{"compound": "Sr2TeAt2", "space_group": "P-3m1", "method": "r2SCAN+rVV10", "distance to the next valence band [eV]": 0.02}
{"compound": "ordered Ba2Ge0.5Si0.5", "space_group": "R-3m", "method": "r2SCAN", "distance to the next valence band [eV]": 0.00}
{"compound": "gamma-In2Se3", "space_group": "P61", "method": "r2SCAN+rVV10", "distance to the next valence band [eV]": 0.00}
{"compound": "ordered AlSeI0.5Cl0.5", "space_group": "Cm", "method": "r2SCAN+rVV10", "distance to the next valence band [eV]": 0.70}
{"compound": "zinc vanadium nitride (Zn2VN3)", "space_group": "Cmc2_1", "method": "r2SCAN", "distance to the next valence band [eV]": 0.58}
{"compound": "Zn2HfCl8", "space_group": "C2/m", "method": "r2SCAN+rVV10", "distance to the next valence band [eV]": 0.07}
{"compound": "calcium platinum nitride (Ca8PtN4)", "space_group": "F-43m", "method": "r2SCAN", "distance to the next valence band [eV]": 1.10}
{"compound": "lithium barium silicide (LiBa2Si3)", "space_group": "Fddd", "method": "r2SCAN", "distance to the next valence band [eV]": 0.29}
{"compound": "NH4LaCl4", "space_group": "I4_1/a", "method": "r2SCAN", "distance to the next valence band [eV]": 0.16}
{"compound": "KZrS2F", "space_group": "P2_1/m", "method": "r2SCAN", "distance to the next valence band [eV]": 0.07}
{"compound": "Sr3GeO5", "space_group": "I4cm", "method": "r2SCAN", "distance to the next valence band [eV]": 0.00}
{"compound": "ZnB3O4(OH)3", "space_group": "P2_1/c", "method": "r2SCAN", "distance to the next valence band [eV]": 0.00}
{"compound": "KH3Se2O8", "space_group": "P2_1/c", "method": "r2SCAN", "distance to the next valence band [eV]": 0.00}
{"compound": "yttrium hafnium selenide (Y2HfSe5)", "space_group": "Pnma", "method": "r2SCAN", "distance to the next valence band [eV]": 0.10}
{"compound": "C14H14N2O4S", "space_group": "P-1", "method": "r2SCAN+rVV10", "distance to the next valence band [eV]": 0.31}
{"compound": "hexagonal LiIO3", "method": "r2SCAN", "distance to the next valence band [eV]": 0.00}
{"compound": "potassium copper niobium sulfide (K2CuNbS4)", "space_group": "Fddd", "method": "r2SCAN+rVV10", "distance to the next valence band [eV]": 0.36}
{"compound": "sodium strontium niobium phosphide (Na5SrNbP4)", "space_group": "Cc", "method": "r2SCAN", "distance to the next valence band [eV]": 0.00}
{"compound": "RbNbH2Cl8", "space_group": "P-1", "method": "r2SCAN+rVV10", "distance to the next valence band [eV]": 0.01}
{"compound": "thallium silver hafnium telluride (Tl2Ag2HfTe4)", "space_group": "C2/m", "method": "r2SCAN+rVV10", "distance to the next valence band [eV]": 0.17}
{"compound": "cesium lithium iodide (CsLi2I3)", "space_group": "P-4m2", "method": "r2SCAN+rVV10", "distance to the next valence band [eV]": 0.00}
{"compound": "BaPt(AsO4)2", "space_group": "P-3", "method": "r2SCAN", "distance to the next valence band [eV]": 0.15}
{"compound": "Ba3GaSb3", "space_group": "Cmce", "method": "r2SCAN+rVV10", "distance to the next valence band [eV]": 0.01}
{"compound": "POCl3", "space_group": "Pnma", "method": "r2SCAN+rVV10", "distance to the next valence band [eV]": 0.00}
{"compound": "CdIn2GeAs4", "space_group": "I-42m", "method": "r2SCAN+rVV10", "distance to the next valence band [eV]": 0.02}
{"compound": "strontium molybdenum oxide (SrMoO4)", "space_group": "Cmcm", "method": "r2SCAN", "distance to the next valence band [eV]": 0.00}
{"compound": "Ba4Bi2O", "space_group": "P21/m", "method": "r2SCAN+rVV10", "distance to the next valence band [eV]": 0.00}
{"compound": "francium silver scandium bromide (Fr2AgScBr6)", "space_group": "Fm-3m", "method": "r2SCAN+rVV10", "distance to the next valence band [eV]": 0.00}
{"compound": "LuAc2SbO7", "space_group": "Imma", "method": "r2SCAN", "distance to the next valence band [eV]": 0.19}
{"compound": "Sr2(AsO4)Br", "space_group": "Pbcm", "method": "r2SCAN", "distance to the next valence band [eV]": 0.00}
{"compound": "barium bismuth oxide (BaBi2O6)", "space_group": "P-31m", "method": "r2SCAN", "distance to the next valence band [eV]": 0.00}
{"compound": "potassium thallium beryllium bromide (KTlBeBr4)", "space_group": "P2_1/m", "method": "r2SCAN+rVV10", "distance to the next valence band [eV]": 0.00}